| Formula | Space group | Case | Method | Remark | Result |
|---|---|---|---|---|---|
| Rh2La | P63/mmc, No. 194 | (10-10)-oriented surface, 13.9 Å thick | rev-vdW-DF2 | - | DOS near E_F (about ±0.2 eV) 0.926 states/eV per atom |
| In2Sc3YN6 | P3m1, No. 156 | substitutional P on the N site (site 1 of 6), 1 out of 24 | HSE06 | doubtful: it includes the strain energy of another functional's geometry | ΔE_sub 2.52 eV |
| Cu3Pd | - | slab cut parallel to the (100) plane, roughly 7 Å in thickness, outermost Cu sites occupied by Zn | LDA | - | DOS near E_F (about ±0.2 eV) 0.449 states/eV per atom |
| TaCrB4 | P6/mmm | (11-20) surface, 9.2 Å film | HSE06 | doubtful | WF 5.17 eV |
| SnPb7S8 | P4/mmm, No. 123 | - | PBEsol0 | - | theoretical widest band gap in the vicinity of the Fermi level 0.690 eV; theoretical electronic gap between occupied and empty levels 0.690 eV |
| Sr4PBiO | I4mm | - | r2SCAN | - | lattice parameter along the a axis 4.892 Å; unit-cell parameter c 17.26 Å |
| ScNaCs2H6 | Fm-3m, No. 225 | - | WC | - | cell volume per atom 17.5 Å³ per atom |
| MnCo3Se4 | P-43m | Fe substituting for Mn, 1 in 4 | optPBE-vdW | doubtful | total magnetic moment per cell 6.765 μB |
| CoNi2Al4 | R-3m | Au substituting for Ni, 1 in 8 | PBEsol | - | ΔE_sub 0.76 eV |
| PdPtAuZn | I4/mmm | - | HSE06 | - | DOS near E_F (about ±0.4 eV) 0.236 states/eV per atom |
| PtSnZrSeS5 | Cm, No. 8 | - | PBEsol | doubtful: it includes the strain energy of another functional's geometry | mixing enthalpy with respect to Cm ZrSnPtS6 and Cm ZrSnPtSe6 0.630 meV atom⁻¹ |
| NiPtCoSi3 | R3m, No. 160 | - | r2SCAN | - | cell volume per atom 13.5 Å³ per atom |
| ordered Hf0.5Zr0.5O2 | I41/a, No. 88 | - | r2SCAN | - | lattice parameter along the a axis 5.066 Å; unit-cell parameter c 10.40 Å |
| MnMg2Se3 | Imm2, No. 44 | (100)-oriented surface, 4.2 Å thick | PBEsol+SOC | not the ground state | maximum local spin moment 4.273 μB; magnitude of the largest atomic orbital magnetic moment 0.016 μB |
| Ni4CoFe5 | P4/m, No. 83 | (101)-oriented surface, 8.9 Å thick | HISS | doubtful: the cells may be in different spin or electronic states, so their differences needn't come from the stated change | magnetic moment per atom 2.11 μB/atom |
| GaIn5Se3S3 | Cm, No. 8 | - | rVV10 | - | theoretical band gap E_g 0.15 eV |
| half-Heusler AlLiSi | - | neutral Si on the Al site, 48-atom host supercell, chemical potentials taken from the elemental phases | PBEsol | - | formation enthalpy 0.95 eV |
| Ti3Sb | I4/mcm, No. 140 | (101)-oriented surface, 9.3 Å thick | r2SCAN | - | average nearest-neighbor distance ⟨d_NN⟩ 2.694 Å; z_max − z_min of the slab's atomic positions 7.965 Å; minimum interatomic distance 2.600 Å |
| SnCdCu2Se3Te | Cm, No. 8 | - | r2SCAN | - | ΔE_f -0.40 eV atom⁻¹ |
| Ta3Sr2Ba2NaO12 | Fmmm, No. 69 | - | r2SCAN | - | m_e* 0.80 m0 |
| Fe4VTa | F-43m, No. 216 | - | HSE06 | - | DOS near E_F (about ±0.4 eV) 0.298 states/eV per atom; spin polarization ratio near the Fermi energy 27.18 %; maximum local spin moment 2.635 μB |
| InBiS2 | C2/m | (010) surface, 5.6 Å film | HISS | - | theoretical band gap E_g 1.34 eV |
| GdScO3 | Pnma | - | HSE06 | - | theoretical widest band gap in the vicinity of the Fermi level 6.147 eV; theoretical electronic gap between occupied and empty levels 6.147 eV; maximum local spin moment 6.856 μB |
| ZnNiPd2Sc4 | R-3m, No. 166 | - | PET-OMat-S (machine-learned potential) | - | ΔE_f -0.65 eV atom⁻¹ |
| Cu3BiY2O6 | C2/m, No. 12 | - | HSE06 | - | mixing enthalpy with respect to R-3m YCuO2 and R-3m BiCuO2 -11.08 meV atom⁻¹ |
| Cs2Li3Br5 | C2/m | Se substituting for Br (4-fold site), 1 in 15 | HSE06 | - | ΔE_sub 2.61 eV |
| MgHfIr2 | Fm-3m | (110) surface, 6.7 Å film | PBEsol | - | WF 4.49 eV |
| potassium bismuth sulfide | P-3m1, No. 164 | neutral missing Bi atom, 36-atom simulation cell | r2SCAN | - | mean outward relaxation of the nearest neighbours around the defect 0.128 Å; maximum host-atom displacement Δr_max 0.350 Å |
| NbVF6 | Fm-3m | Hf substituting for Nb, 1 in 4 | PBEsol | not the ground state | DOS near E_F (about ±0.4 eV) 0.584 states/eV per atom; spin polarization ratio near the Fermi energy -26.54 %; total magnetic moment per cell 8.998 μB; maximum local spin moment 2.142 μB |
| MgB | R-3m, No. 166 | (11-20)-oriented surface, 4.7 Å thick | WC | doubtful | DOS near E_F (about ±0.2 eV) 0.446 states/eV per atom |
| AlPtRh2 | I-4m2, No. 119 | neutral missing Rh atom (site 2 of 2), 32-atom simulation cell | LAK | - | DOS near E_F (about ±0.4 eV) 0.836 states/eV per atom |
| Ga2Si2O7 | P21/c, No. 14 | substitutional Al on the Ga site, 1 out of 8 | SOGGA | doubtful: it includes the strain energy of another functional's geometry | ΔE_sub -2.72 eV |